First-principles data

Within BEEF-vdW, TaW3Mo2N6 in Cm, monoclinic is found to have a density of states within about 0.4 eV of the Fermi level of 0.497 states/eV per atom. A neutral zirconium-site vacancy (V_Zr) (next to 4 Ag and 8 Zr) in HfZr4Ag in P4/mmm, tetragonal (supercell of 24 atoms) was studied in optB88-vdW, where its density of states within about 0.4 eV of the Fermi level equals 1.175 states/eV per atom. Within hybrid DFT (HSE06), phosphorus at the carbon position (P_C) (site 2 of 8) in Hf3Ta4NbC8 in Cm, monoclinic (1 of 24 replaced) is found to have a density of states within about 0.4 eV of the Fermi level of 0.234 states/eV per atom. Within EV93, ordered Fe6GaSi0.5Ge0.5 in I4/mmm, tetragonal is found to have a density of states within about 0.4 eV of the Fermi level of 0.816 states/eV per atom, a spin polarisation near the Fermi level of -28.24 % and a largest spin moment on one atom of 2.512 μB. A neutral zinc-on-aluminum antisite defect (Zn_Al) in Ca5Zn2Al in Fmmm, orthorhombic (supercell of 32 atoms) was studied in optB88-vdW, where its density of states within about 0.4 eV of the Fermi level equals 0.896 states/eV per atom. Arsenic at the antimony position (As_Sb) in Ti10Al3Sb3 in P-62m, hexagonal (1 of 6 replaced) was studied in SCAN+rVV10, where its density of states within about 0.4 eV of the Fermi level equals 0.776 states/eV per atom. A neutral tantalum-site vacancy (V_Ta) in Ta2Nb2Mn in I4/mmm, tetragonal (supercell of 25 atoms) was studied in SCAN, where its density of states within about 0.4 eV of the Fermi level equals 0.964 states/eV per atom. Within DFT (r2SCAN), cadmium at the zinc position (Cd_Zn) in Mn3ZnC in Pm-3m, cubic (1 of 7 replaced) is found to have a density of states within about 0.4 eV of the Fermi level of 0.395 states/eV per atom, a spin polarisation near the Fermi level of -11.25 %, a net spin moment of the cell of 69.58 μB and a largest spin moment on one atom of 3.245 μB. Within DFT (PBEsol), Ti2PdPt in C2/m, monoclinic is found to have a density of states within about 0.4 eV of the Fermi level of 1.080 states/eV per atom and an energy of mixing from TiPt and TiPd in the Pmma structure of -10.50 meV/atom. Within mBEEF, BaIrO2 in Cmcm, orthorhombic is found to have a density of states within about 0.4 eV of the Fermi level of 0.328 states/eV per atom. Within DFT (LDA), a neutral arsenic-site vacancy (V_As) (site 1 of 2) in La5YAs6 in C2/m, monoclinic (supercell of 36 atoms) is found to have a density of states within about 0.4 eV of the Fermi level of 0.266 states/eV per atom. CuZnAs in F-43m, cubic was studied in r2SCAN+SOC, where its density of states within about 0.4 eV of the Fermi level equals 0.216 states/eV per atom.